DFT results

When a nanosheet of ZrSn3Se8 (P2/m) (1L) is calculated with r2SCAN+D3(BJ), the ΔEf is -0.60 eV per atom.

When V3Cr3Ge2 (R32) is calculated with PBEsol, the ΔEf is -0.34 eV per atom.

We ran r2SCAN on a sheet of NbW4S8Se2 (Cm) (1 layer) (remark: doubtful: it includes the strain energy of another functional's geometry) and found that its ΔEf is -0.91 eV per atom.

When strontium hafnate (Cmcm) is calculated with SCAN (remark: doubtful: it includes the strain energy of another functional's geometry), the ΔEf is -3.52 eV per atom. Experiment gives SrHfO3 (Pnma) a formation enthalpy of -426.26 kcal/mol (298 K).

When ordered In0.25Ga0.75P0.25As0.75 (R3m) is calculated with r2SCAN, the ΔEf is -0.41 eV per atom.

We ran HSE06 on Zr4Sn (Imma) and found that its ΔEf is -0.23 eV per atom.

When Ti2TaP (Cmcm) is calculated with N12, the ΔEf is -0.95 eV per atom.

We ran PET-MAD-S 1.6 (machine-learned potential) on AgGa3Al (P63mc) and found that its ΔEf is 0.07 eV per atom.

We ran HSE06 on KHg4Bi2As (P4/mmm) (remark: doubtful: it includes the strain energy of another functional's geometry) and found that its ΔEf is -0.01 eV per atom.

We ran rMS-RPBEl on Ti2Mo5 (R-3m) (remark: doubtful: it includes the strain energy of another functional's geometry) and found that its ΔEf is -0.13 eV per atom.

We ran BEEF-vdW on Ti10Mn8FeRu (I4/mmm) (remark: doubtful: it includes the strain energy of another functional's geometry) and found that its ΔEf is -0.32 eV per atom.

When IrPd3As8 (R-3) is calculated with PBEsol, the ΔEf is -0.38 eV per atom.

We ran r2SCAN on Sc2AuGa3 (P3m1) and found that its ΔEf is -0.75 eV per atom.

We ran r2SCAN on ordered MgSn0.5Si0.5N2 (I-42m) and found that its ΔEf is -0.86 eV per atom.

When Ti2Te2P (R-3m) is calculated with PET-OMAD-S (machine-learned potential) (remark: doubtful: it includes the strain energy of another functional's geometry), the ΔEf is -0.96 eV per atom.

We ran HSE06 on VCu4Ru4 (I4/mmm) (remark: doubtful: it includes the strain energy of another functional's geometry) and found that its ΔEf is 0.20 eV per atom.